{"formula": "monoclinic B2NP", "sg": "Cm", "xc": "GFN1-xTB (tight binding)", "lowest Γ-point phonon frequency excluding acoustic modes (imaginary reported as negative) [cm-1]": 260.9}